formula; symmetry; case; functional; remark; result
Ra2NiFeO6; R-3m, rhombohedral; -; r2SCAN; the magnetic order is undecided; "largest atomic moment 2.32 μB; magnetisation 0.35 T; lead of parallel spins over the best other order 0.0 meV per magnetic atom"
ZrTiO4; Cmcm; no spin; r²SCAN+U; -; volume 13.8 Å³ per atom
NaIn2Cl3; I4/mmm, tetragonal; -; HSE06; -; calculated least direct gap 2.82 eV
RhTaO4; Cmmm, orthorhombic; -; r2SCAN; -; energy of formation -2.14 eV per atom
Cs2LiTlCl6; Fm-3m, cubic; -; r²SCAN+rVV10; -; volume 27.6 Å³ per atom
Ta2CTe2; P-3m1, trigonal; -; PBE; -; "density 9.91 g/cm³; cohesive energy 6.27 eV/atom; states at Fermi level 0.20 per eV per atom"
LaSeS; P21/c; -; G0W0 from r²SCAN; -; "least direct gap by G0W0 from r2SCAN 1.84 eV; excess of the least direct gap over the band gap by G0W0 from r2SCAN 1.32 eV"
SrAu2O4; I41/a, tetragonal; -; HSE06; -; calculated least direct gap 3.27 eV